Calculated properties

corundum-type Ga₂O₃, S_O center, direction-averaged, at a neutral defect density of 1e20 cm^-3
functional: HSE06 (partly with r²SCAN force constants) + T-matrix and Boltzmann transport
remark: the same calculation in r2SCAN missed its lab check
lattice thermal conductivity suppression (1 − κ_L/κ_L,0) at room temperature: 10 %
extra thermal resistivity at room temperature: 7.9 m K/kW

cubic In₂O₃, Co_In center, S₆ In site, +1 charge, spin-polarized with 1 unpaired electron(s), phonon–carrier scattering neglected, defect density 1e20 cm⁻³
functional: HSE06 (partly with r²SCAN force constants) + T-matrix and Boltzmann transport
remark: the same calculation in r2SCAN missed its lab check on dopants that give free carriers; the defect's scattering is probably a little low; leaves out scattering by the defect's spin or reorientation; the change in the bonds probably reaches beyond the atoms calculated
lattice thermal conductivity suppression (1 − κ_L/κ_L,0) at room temperature: 6.0 %
extra thermal resistivity at room temperature: 5.0 m K/kW

aluminum nitride AlN, Cr_Al center, neutral charge state, spin moment 3 μ_B, defect density 1×10²⁰ cm⁻³, orientationally averaged
functional: PBEsol (partly with r²SCAN force constants) + T-matrix and Boltzmann transport
remark: the same calculation in r2SCAN missed its lab check; leaves out scattering by the defect's spin or reorientation; from a small supercell, whose images affect the defect strongly; the force constants are rough; sensitive to a small gap between the defect's levels
lattice thermal conductivity suppression (1 − κ_L/κ_L,0) at room temperature: 62 %
extra thermal resistivity at room temperature: 5.2 m K/kW

corundum (Al₂O₃), Feᵢ center, q = +1, S = 3/2, n_def = 1×10²⁰ cm⁻³, without phonon–carrier scattering, orientational average
functional: PBEsol (partly with r²SCAN force constants) + T-matrix and Boltzmann transport
remark: the same calculation in r2SCAN missed its lab check on dopants that give free carriers; the defect's scattering is probably a little low; leaves out scattering by the defect's spin or reorientation; sensitive to a small gap between the defect's levels
lattice thermal conductivity suppression (1 − κ_L/κ_L,0) at room temperature: 28 %
extra thermal resistivity at room temperature: 11 m K/kW

rutile GeO₂, W_Ge center, charge state +2, free-carrier scattering neglected, defect concentration 1 × 10²⁰ cm⁻³, directionally averaged
functional: PBEsol (partly with r²SCAN force constants) + T-matrix and Boltzmann transport
remark: the same calculation in r2SCAN missed its lab check on dopants that give free carriers; the defect's scattering is probably a little low; rough, as a distortion around the defect is nearly unstable
lattice thermal conductivity suppression (1 − κ_L/κ_L,0) at room temperature: 30 %
extra thermal resistivity at room temperature: 9.7 m K/kW

gallium arsenide GaAs, Taᵢ center, q = +2, S = 3/2, without phonon–carrier scattering, n_def = 1×10²⁰ cm⁻³
functional: r²SCAN + T-matrix and Boltzmann transport
remark: this method missed its lab check on dopants that give free carriers; the defect's scattering is probably a little low; leaves out scattering by the defect's spin or reorientation
lattice thermal conductivity suppression (1 − κ_L/κ_L,0) at room temperature: 51 %
extra thermal resistivity at room temperature: 24 m K/kW

3C-SiC (space group F-43m), Y on Si's site, neutral, 1 unpaired electron, 1e20 defects/cm³
functional: r²SCAN + T-matrix and Boltzmann transport
remark: this method missed its lab check; leaves out scattering by the defect's spin or reorientation; may not be converged in the phonon mesh
lattice thermal conductivity suppression (1 − κ_L/κ_L,0) at room temperature: 63 %
extra thermal resistivity at room temperature: 3.4 m K/kW

cubic AlP, Hᵢ center, 1E20 defects/cc, defect charge -1, free-carrier scattering off
functional: PBEsol (partly with r²SCAN force constants) + T-matrix and Boltzmann transport
remark: the same calculation in r2SCAN missed its lab check on dopants that give free carriers; the defect's scattering is probably a little low; rough, as an atom is too loosely held to be harmonic
lattice thermal conductivity suppression (1 − κ_L/κ_L,0) at room temperature: 54 %
extra thermal resistivity at room temperature: 14 m K/kW